| Crystal | Symmetry | System | Functional | Remark | Electron affinity [eV] |
|---|---|---|---|---|---|
| LiScSi2O6 | C2/c | (001) facet, 5.0 Å thick layer | r2SCAN+D3(BJ) | - | 2.73 |
| Sn4GeTe5 | I4 | (100) surface, 4.9 Å film | DFT-LDA | - | 4.08 |
| Ag2Cu3F8 | C2/m | (110) facet, 15.3 Å thick layer | HSE | doubtful: the cells may differ in a second way, such as a distortion that only some of them made, so their differences needn't come from the stated change | 4.46 |
| RbInP | C2/m | (010) surface, 8.3 Å film | HSE | - | 1.73 |